Computed values

Q: What does DFT-r2SCAN give for AgCl6LiSn (P-31c)?
A: The minimum Sn–Cl interatomic distance is 2.46 Å, the minimum Li–Cl interatomic distance is 2.55 Å and the minimum Ag–Cl interatomic distance is 2.76 Å.

Task: estimate the DFT-r2SCAN result for Sc2Au4ZnAl (R-3m).
Answer: R(450 nm) 37 %, R(550 nm) 54 %, R(633 nm) 67 % and R(650 nm) 70 %

Q: What does DFT-r2SCAN give for Ag2Zn7 (Cmcm)?
A: The Ag 4d projected DOS at the Fermi level (states/eV per Ag atom) is 0.028 and the Zn 3d projected DOS at the Fermi level (states/eV per Zn atom) is 0.004.

Task: estimate the r2SCAN+U result for Br6KPuSr (P-31c).
Answer: Pu-site μ_spin magnitude (incl. SOC) 4.65 Bohr magnetons and net μ_spin (SOC) 4.86 μB per formula unit

Q: What does DFT-r2SCAN give for NaNdO2 (I41/amd)?
A: The mn* parallel to the (001) plane is 0.47 m_e and the effective electron mass in the c direction is 0.34 m_e.

Q: What does r2SCAN+rVV10 give for CdMgSe4Zn2 (I-42m)?
A: The mn* parallel to the (001) plane is 0.15 m_e and the effective electron mass in the c direction is 0.16 m_e.

Q: What does DFT-r2SCAN give for Fe3IrY2 (P63/mmc)?
A: The intraband plasma frequency is 2.43 eV, the square root of the mean-square Fermi velocity is 2.72 ×10⁵ m/s, the product of resistivity and mean free path is 27.1 ×10⁻¹⁶ Ω m², the ωp,min is 2.02 eV, the ωp,max is 3.09 eV and the resistivity–mean free path product along the best axis is 18.6 ×10⁻¹⁶ Ω m².

Q: What does DFT-r2SCAN give for Cu3Pd2Y (P6/mmm)?
A: The nearest-neighbour spacing d(Cu–Cu) is 2.53 Å, the minimum Pd–Cu interatomic distance is 2.59 Å and the minimum Y–Pd interatomic distance is 2.92 Å.

Q: What does DFT-r2SCAN give for MgOSc3 (Cm)?
A: The bulk elastic modulus is 75 GPa.

Task: estimate the DFT-HSE06 result for As4K6Nb (P63mc).
Answer: highest As on-site moment magnitude within atom-centered spheres 0.16 Bohr magnetons and highest Nb on-site moment magnitude within atom-centered spheres 0.13 Bohr magnetons

Q: What does DFT-r2SCAN give for O10Re2Y3 (C2/m)?
A: The magnetization M is 0.00 μB/atom.

Q: What does r2SCAN+rVV10 give for niobium triselenide (NbSe3) (P21/m)?
A: The Nb 4d projected DOS at the Fermi level (states/eV per Nb atom) is 0.41 and the Se 4p projected DOS at the Fermi level (states/eV per Se atom) is 0.074.

Q: What does DFT-r2SCAN give for As3LaRh6Si (P-6m2)?
A: The minimum Rh–As interatomic distance is 2.46 Å, the minimum Rh–Si interatomic distance is 2.46 Å and the minimum La–As interatomic distance is 3.08 Å.

Task: estimate the r2SCAN+rVV10 result for Ac2I3N (C2/m).
Answer: volume per atom 36.2 Å³ per atom

Q: What does r2SCAN shifted to the HSE06 gap give for BeLa3LuS7 (P63)?
A: The long-wavelength refractive index is 2.47, the high-frequency relative permittivity is 6.12, the RI at 589 nm is 2.64, the long-wavelength birefringence is 0.001, the optical anisotropy Δn (589 nm) is 0.014 and the direct absorption edge (α = 1 μm⁻¹) is 2.47 eV.

Task: estimate the DFT-r2SCAN result for B6Ni21Zr2 (Fm-3m).
Answer: ΔEf -0.36 eV/atom

Q: What does DFT-r2SCAN give for CEu2GeO7 (P-1)?
A: The effective mass of electrons is 36.00 m_e.

Q: What does r2SCAN+rVV10 give for CaGaRhSr (R3m)?
A: The hyperbolic window width is 0.00 eV and the average interband contribution to Im(ε) in the 800–2500 nm range is 22.

Q: What does r2SCAN+rVV10 give for Tb6FeBi2 (P-62m)?
A: The density of electronic states at εF is 0.59 per eV per atom.

Q: What does DFT-r2SCAN give for Fe2CoAl (F-43m)?
A: The unscreened Drude plasma frequency ħω_p is 6.35 eV, the lowest plasmon excitation energy is 17.06 eV, the negative of the ratio of the real to the imaginary part of the permittivity at 633 nm is 0.14, the solar-weighted absorptance of an optically thick sample is 38 %, the T_lum (film thickness 10 nm) is 21 % and the average interband contribution to Im(ε) in the 800–2500 nm range is 11.

Q: What does r2SCAN shifted to the HSE06 gap give for F6FrOs (R-3m)?
A: The long-wavelength refractive index is 1.56, the high-frequency relative permittivity is 2.44, the RI at 589 nm is 1.58, the long-wavelength birefringence is 0.013, the optical anisotropy Δn (589 nm) is 0.013 and the Vd is 45.

Task: estimate the DFT-HSE06 result for KIn2WF8 (C2/m).
Answer: highest W on-site moment magnitude within atom-centered spheres 0.91 Bohr magnetons

Task: estimate the r2SCAN+rVV10 result for Br9Cs3LiPu2 (P-3m1).
Answer: site-projected magnetic moment of Pu 5.14 Bohr magnetons

Q: What does DFT-r2SCAN give for Zr6CoSn2 (P-62m)?
A: The shear modulus G is 59.7 GPa, the E-modulus is 153 GPa, the Poisson's ratio is 0.28, the ρ_calc is 7.27 g/cm3, the bulk modulus B is 116 GPa and the universal elastic anisotropy index is 0.33.

Task: estimate the r2SCAN+rVV10 result for C11H8BrN3O (P-1).
Answer: hole effective mass along a direction 13° from [111] 2.7 m_e, hole effective mass along a direction 18° from [1−10] 4.9 m_e and hole effective mass along a direction 6° from [01−1] 11 m_e

Task: estimate the DFT-r2SCAN result for Ag6La5Sr (Cmmm).
Answer: bulk elastic modulus 51 GPa

Task: estimate the DFT-r2SCAN result for La3Cu4 (Cmcm).
Answer: unscreened Drude plasma frequency ħω_p 2.86 eV, lowest unscreened intraband plasma energy over electric-field directions 2.80 eV, lowest plasmon excitation energy 11.34 eV, negative of the ratio of the real to the imaginary part of the permittivity at 633 nm 0.65, solar-weighted absorptance of an optically thick sample 34 % and T_lum (film thickness 10 nm) 27 %

Task: estimate the DFT-r2SCAN result for SrCaLa2 (R3m).
Answer: imaginary part of the dielectric constant due to interband transitions at 3 eV 5.5 and imaginary part of the dielectric constant due to interband transitions at 5 eV 2.0

Task: estimate the DFT-r2SCAN result for IrPtRhV (Pmmm).
Answer: bulk elastic modulus 289 GPa

Task: estimate the DFT-HSE06 result for F6Fr2Hg (Fm-3m).
Answer: calculated VBM–CBM gap 2.59 eV

Q: What does r2SCAN+rVV10 give for Mn2TaTe6 (C2/m)?
A: The site-projected magnetic moment of Mn is 3.79 Bohr magnetons and the site-projected magnetic moment of Ta is 0.31 Bohr magnetons.

Task: estimate the DFT-r2SCAN result for ordered Ba0.5Sr0.5Cu2 (Immm).
Answer: average Ba Bader charge 1.16 e, average Sr Bader charge 1.35 e and average Cu Bader charge -0.63 e